Nb2MoO6 (P42/mnm); DFT (r2SCAN); ΔE_f: -2.57 eV per atom
Zn2SSe (P-4m2); DFT (PBE) (remark: doubtful: it includes the strain energy of another functional's geometry); ΔE_f: -0.74 eV per atom
CdHgSSe (P3m1); DFT (PBE); ΔE_f: -0.41 eV per atom
In2O3 (Pnma); DFT-LDA (remark: doubtful: it includes the strain energy of another functional's geometry); ΔE_f: -1.62 eV per atom; vs measured: In2O3 (cubic, Ia-3): formation enthalpy = -925.79 kJ/mol (298.15 K)
Ti2GeO (Cmmm); DFT (PBEsol); ΔE_f: -1.34 eV per atom
KLaIrO4 (I4mm); rSCAN (remark: doubtful: it includes the strain energy of another functional's geometry); ΔE_f: -2.06 eV per atom
CoGe (Pm-3m); DFT (PBEsol); ΔE_f: -0.11 eV per atom
VNiSi (F-43m); DFT (PBEsol); ΔE_f: -0.36 eV per atom
Ti2Cl3Br3 (Pm); DFT (r2SCAN) (remark: doubtful: it includes the strain energy of another functional's geometry); ΔE_f: -1.74 eV per atom
Al2AsSb (Cm), Cm order with 44% unlike pairs; DFT (PBEsol); ΔE_f: -0.24 eV per atom
MoReS2Te2 (P-6m2); DFT (r2SCAN) (remark: doubtful: it includes the strain energy of another functional's geometry); ΔE_f: -0.26 eV per atom
CsLiZnF4 (P4/mmm); DFT (r2SCAN) (remark: doubtful: it includes the strain energy of another functional's geometry); ΔE_f: -2.72 eV per atom
GeSiO4 (C2221); RPBE; ΔE_f: -1.89 eV per atom
TaWO4 (I41md); DFT (PBE) (remark: doubtful: it includes the strain energy of another functional's geometry); ΔE_f: -2.30 eV per atom
InGa2AlO6 (Cm); DFT (PBEsol); ΔE_f: -2.11 eV per atom
Bi2CSe (Cm); DFT (r2SCAN) (remark: doubtful: it includes the strain energy of another functional's geometry); ΔE_f: 0.66 eV per atom
Pb3HfSn2O9 (P4/mmm); SevenNet-l3i5 (machine-learned potential); ΔE_f: -1.76 eV per atom
Mn2Fe3 (C2/m); MACE-MPA-0 (machine-learned potential); ΔE_f: 0.06 eV per atom
W3MoO12 (I4mm); SCAN (remark: doubtful: it includes the strain energy of another functional's geometry); ΔE_f: -2.21 eV per atom
AgP2SbSe6 (C2); DFT-LDA (remark: doubtful: it includes the strain energy of another functional's geometry); ΔE_f: -0.09 eV per atom
Au2Sn (P63/mmc); DFT (PBEsol); ΔE_f: -0.02 eV per atom
VTaO4 (I41md); DFT (PBEsol); ΔE_f: -2.70 eV per atom
Ni2In-type Cu2In; DFT (PBEsol); ΔE_f: 0.05 eV per atom; vs measured: formation enthalpy = -24 kJ/mol, or -0.0829 eV/atom (η)
Na4TeO5 (P-1); SevenNet-0 (machine-learned potential); ΔE_f: -1.57 eV per atom
GeHgSTe (P4/mmm); MACE-MPA-0 (machine-learned potential); ΔE_f: -0.01 eV per atom
Zn5HgTe6 (P3m1); AM05 (remark: doubtful: it includes the strain energy of another functional's geometry); ΔE_f: -0.33 eV per atom
Pb2SnCd2Se5 (R3m); PET-MAD-S 1.6 (machine-learned potential); ΔE_f: -0.62 eV per atom
HfZrC2 (P4/mmm); SevenNet-0 (machine-learned potential); ΔE_f: -0.93 eV per atom
MnZnGe (P21/m); DFT (PBE); ΔE_f: 0.10 eV per atom
CdGa2Bi2 (Cmmm); DFT (PBE) (remark: doubtful: it includes the strain energy of another functional's geometry); ΔE_f: 0.18 eV per atom
NaLiAs2Se4 (Cm); PET-OMat-S (machine-learned potential); ΔE_f: -0.53 eV per atom
SnPb3Br8 (P-6m2); rev-vdW-DF2; ΔE_f: -0.99 eV per atom